We ran DFT (r2SCAN) on Tl2TiF6 (P-3m1) and found that its net magnetic moment is 0.00 μB/atom.
We ran r2SCAN+rVV10 on La6WO12 (R-3) and found that its volume is 15.9 Å³/atom.
When VW2ReO12 (P-1) is calculated with DFT (r2SCAN), the net magnetic moment is 0.00 μB/atom.
When the (001) surface of LiIn2AsTeSe (P-4m2) (against: TiO2) is calculated with r2SCAN+rVV10, the semilocal ionisation energy is 4.42 eV and the semilocal electron affinity is 3.72 eV.
When LaPd2Ge (Pnma) is calculated with DFT (r2SCAN), the shear modulus is 30 GPa and the Young's modulus is 82 GPa.
When BaCu2SnSeS3 (Ama2) is calculated with DFT (r2SCAN), the calculated least direct gap is 1.02 eV. Experiment gives BaCu2SnSeS3 (P31) a band gap of 1.8 eV.
When TiV4O12 (P213) is calculated with r2SCAN+U, the shear modulus is 35 GPa and the Young's modulus is 89 GPa.
When the (001) surface of Nb5C4H (I4/m) is calculated with DFT (r2SCAN), the surface energy is 1.73 J/m2.
When PbHgCd4O4(BO3)2 (Pnma) is calculated with DFT (r2SCAN), the density is 7.45 g/cm³, the energy above competing phases is 13 meV/atom and the cohesive energy is 4.21 eV/atom.
When the (001) surface of tetragonal PbVO3 is calculated with r2SCAN+rVV10, the surface energy is 0.94 J/m2.
When RbGa2Al5O2N6 (Cmc21) is calculated with hybrid DFT (HSE06), the calculated least direct gap is 4.34 eV.
We ran r2SCAN+rVV10 on CsNa2As (Pmmn) and found that its bulk modulus is 15 GPa.